First-principles data

Crystal	Space group	System	Theory	Ionization energy [eV]
SrZrGe2O7	C2	(100) facet, top layer GeO, then O, from the bulk band edges	HSE06	8.9